Cs2NaAuCl6 (I4/mmm) (+1.2% biaxial strain in the (110) plane) was studied in PBE+D3(BJ), where its strain energy equals 0.926 meV atom⁻¹ and its average in-plane stress (σxx + σyy)/2 (tensile > 0) equals 0.385 GPa.
Within PBE, GaSc₅N₆ (Cm) is found to have a conduction-band effective mass of 0.53 m0.
Within MACE-MPA-0 (machine-learned potential), PtCu3As2 (P-4m2) (+4.5% shear strain between [001] and [110]) is found to have a strain energy of -0.265 meV atom⁻¹ and a σ_shear of -0.259 GPa.
W₇Re (C2/m) was studied in GFN1-xTB (tight binding), where its average volume per atom equals 17.0 Å³ per atom.
Within rev-vdW-DF2, AlZrGeN (P6̄m2) (P = 1.5 GPa) is found to have an average volume per atom of 18.1 Å³ per atom.
AlBN₂ (R3m) was studied in PBEsol, where its a-axis lattice constant equals 2.847 angstrom, its unit-cell edge length c equals 14.01 angstrom, its volumetric mass density equals 3.333 g/cm^3, its mean distance to the closest neighbouring atom equals 1.642 angstrom, its shortest B–neighbor distance in the first coordination shell equals 1.519 angstrom and its maximum first-shell B–neighbour separation r_max equals 1.519 angstrom.
Gd2Zr3Ge3 (Amm2) was studied in PBE+U, where its a-axis lattice constant equals 5.865 angstrom, its b lattice parameter equals 14.55 angstrom and its unit-cell edge length c equals 8.301 angstrom.
Within PBE, MnNbP₂ (P3̄m1) (P = 4.5 GPa) is found to have a DOS within ~0.2 eV of EF of 0.558 states/eV per atom, a ⟨vF⟩ of 3.129 10⁵ m/s, a degree of spin polarisation around EF of -7.21 % and a largest atomic spin magnetic moment of 1.910 μ_B.
Within SCAN, LaTeCl (P4/nmm) (-2.4% uniaxial strain parallel to [110]) is found to have a directionally averaged hole effective mass (harmonic mean) of 0.536 m0, a strain energy of 5.429 meV atom⁻¹ and a stress along the uniaxial loading direction (positive for tension) of -2.551 GPa.
Within PBEsol, ordered In₀.₅Al₀.₅P₀.₇₅Sb₀.₂₅ (Amm2) is found to have an average volume per atom of 24.8 Å³ per atom.
VF2 (P42/mnm) (+1% biaxial strain in the (001) plane, other dimensions held) was studied in PBE, where its directionally averaged hole effective mass (harmonic mean) equals 3.479 m0, its largest atomic spin magnetic moment equals 2.700 μ_B, its strain energy equals 0.950 meV atom⁻¹ and its average in-plane stress (σxx + σyy)/2 (tensile > 0) equals 1.924 GPa.
Within LAK, Zn₂Te₃O₈ (C2/c) (+2% (001) biaxial strain) (remark: doubtful) is found to have a directionally averaged hole effective mass (harmonic mean) of 2.160 m0.